At the PBEsol on r2SCAN+rVV10 geometries level, a free-standing (111) film of 5 cation layers cut from polar orthorhombic (Pca21) ZrO2 (polar axis c, with 1 HF taken up on each face per 46 Å² cell) (remark: not checked against measurements; it may have no barrier to the lower form; sensitive to the arrangement of H; only metastable) shows a vacuum level on the side the polarization points toward minus that on the opposite side of -1.17 eV.